Simulation summary

r2SCAN ΔSCF predicts that a Zn atom (with a share of the trapped electrons; neighbours O at 1.95, 1.99 and 2.04 Å; nearest metal Zn at 2.47 Å; 1.82 Å from the defect) at an O vacancy (charge 0; the missing O was bonded to 1 Ga and 3 Zn; nearest metals Ga at 1.6 Å, Zn at 1.8 Å, Zn at 1.8 Å, Zn at 3.1 Å and Ga at 3.4 Å) in a-InGaZnO4 model prepared by cooling at 3 K/ps (remark: not checked against measurements; a learned potential made the glass) has a Zn 2p core-level shift (CLS) from the mean Zn binding energy in the pristine film of 0.13 eV.